Computed values

compound & space group & system & method & remark & result & measured \\
\hline
TiGeO4 & No. 166 & using the SnGeO4 cell parameters & DFT (r2SCAN) & - & mean electron effective mass 1.94 electron masses & - \\
Li2Cr3TeO8 & No. 166 & ε_biax = +0.75% in the (10-10) plane & PET-OMat-S (machine-learned potential) & - & energy relative to the unstrained cell 0.868 meV/atom; mean in-plane stress, positive in tension 1.677 GPa & - \\
Pb2SnTiO6 & P4mm & started as P4mm & DFT (LDA) & - & volume 12.7 Å³ per atom & - \\
ordered In0.5Ga0.5P & No. 115 & using the InGaAs2 cell parameters & HSE06+D3(BJ) & - & theoretical smallest direct gap 0.772 eV & unstrained In0.5Ga0.5P (alloy, F-43m): band gap 1.9 eV (298 K, direct, random alloy (disordered Ga/In)) \\
TiCr2NbO8 & No. 65 & 4 GPa & DFT-PBE & - & volume 10.4 Å³ per atom & - \\
ordered Ge0.25Si0.75 & No. 160 & ε_biax = +2.4% in the (0001) plane & DFT-PBEsol & - & lattice constant a 3.981 Å; lattice constant c 18.85 Å; density 3.021 g/cm³; mean distance to the nearest neighbour 2.383 Å; shortest distance from Si to its first shell of neighbours 2.354 Å; longest distance from Si to its first shell of neighbours 2.429 Å & - \\
Zn4SeTe3 & Pm & - & DFT-PBEsol & doubtful & mean electronic relative permittivity 8.546; long-wavelength refractive index (mean over directions) 2.923 & - \\
GeNbAsO6 & No. 149 & - & MACE-MPA-0 (machine-learned potential) & - & volume 13.0 Å³ per atom & - \\